First-principles data

Formula	Symmetry	Theory	ε2^inter(3 eV)	ε2^inter(5 eV)
YSc2MgN	P4/mmm	r2SCAN meta-GGA	10	6.8